Computed values

Crystal  Symmetry  System  Theory  Density of states within about 0.4 eV of the Fermi level [states/eV per atom]
cubic AsCu3S4  P-43m  Sb_S defect, 1/16 substitution  HSE06  0.196
tetragonal AgBa2IrN  P4/mmm  neutral V_Ir defect, 30-atom simulation cell  MVS  0.465
monoclinic GaSe4Zr2  P2/m  -  BLYP  0.354
tetragonal Al8Co7Ti  I4/mmm  two dopants in close proximity  r2SCAN+rVV10  0.560
tetragonal Ge2PdPt4Si2Ti3  I4mm  -  MVS  0.442
orthorhombic Hf2Rh5V  Pbam  -  r2SCAN+rVV10+SOC  0.652
monoclinic N5Nb3TaV  Cm  -  rev-vdW-DF2  0.184
MoSi2-type AlAu2  I4/mmm  -  PBEsol  0.234